First-principles data

r²SCAN run on In-Ga-Zn oxide (amorphous, 5:1:3 metal atomic ratio), Zn atom (with a share of the trapped electrons; neighbours O at 2.00, 2.02 and 2.03 Å; nearest metal Ga at 2.46 Å; 1.57 Å from the defect) at an O vacancy (charge 0; the missing O was bonded to 1 In, 1 Ga and 1 Zn; nearest metals Ga at 1.4 Å, Zn at 1.6 Å, In at 2.1 Å, Zn at 3.3 Å and Zn at 3.4 Å) (remark: a learned potential made the glass) finished: change in s-orbital occupation in the atomic sphere relative to the same atom in the defect-free structure = 0.06
r²SCAN run on amorphous Ga-Zn mixed oxide with a molar Ga-to-Zn ratio of 2:1, Ga atom (with a share of the trapped electrons; neighbours O at 1.89, 1.91 and 1.92 Å; nearest metal Ga at 2.55 Å; 1.58 Å from the defect) at an O vacancy holding one H (charge -1; as H on metal; the missing O was bonded to 3 Ga; nearest metals Ga at 1.6 Å, Ga at 1.7 Å, Ga at 2.2 Å, Zn at 3.3 Å and Ga at 3.5 Å) (remark: a learned potential made the glass; metals trap two of the electrons) finished: change in s-orbital occupation in the atomic sphere relative to the same atom in the defect-free structure = 0.09
r²SCAN run on a-InGaZnO4 obtained at a quenching rate of 3 K ps⁻¹, Zn atom (with a share of the trapped electrons; neighbours O at 1.98, 2.06 and 2.13 Å; nearest metal Ga at 2.44 Å; 1.72 Å from the defect) at an O vacancy holding one H (charge -1; as H on metal; the missing O was bonded to 2 Ga and 2 Zn; nearest metals Ga at 1.6 Å, Zn at 1.7 Å, Zn at 2.0 Å, Ga at 2.5 Å and Zn at 3.4 Å) (remark: a learned potential made the glass; it may ionize in a larger cell; metals trap two of the electrons, and in HSE06 such forms are almost never as stable as charge +1) finished: change in s-orbital occupation in the atomic sphere relative to the same atom in the defect-free structure = 0.08